Computed values

Q: What does r2SCAN give for LaPd₆Si₃ in Pmma?
A: The net spin moment is 0.00 μB per atom.

Task: estimate the r2SCAN+rVV10 result for BeCN₂ in I4̄2d.
Answer: net spin moment 0.00 μB per atom

Q: What does r2SCAN+U+rVV10 give for TiCO₃ in P1̄?
A: The net spin moment is 0.00 μB per atom.

Task: estimate the r2SCAN result for TbFeSi in Pnma (remark: 4f moments left out).
Answer: net spin moment 0.00 μB per atom
Measurements on TbFeSi (PbFCl type, P4/nmm) find a saturation moment per atom of 1.37 μB.